{"formula": "MgCd4O5", "sg": "I-4", "xc": "r2SCAN shifted to the HSE06 gap", "long-wavelength refractive index": 2.10, "high-frequency dielectric constant": 4.40, "refractive index n (λ = 589 nm)": 2.24, "birefringence in the long-wavelength limit": 0.005, "Δn at 589 nm": 0.029, "direct absorption onset at α = 1 μm⁻¹ [eV]": 1.64}